Calculated properties

At the GGA-PBEsol level, Mo in the Σ = 5 (310) symmetric tilt boundary of fcc Cu, tilt axis [001] (solute in place of Cu, solute density per area 1.24 nm⁻²) (remark: the functionals differ on the solute's moment) shows a magnetic moment at the Mo solute site of 0.00 μ_B.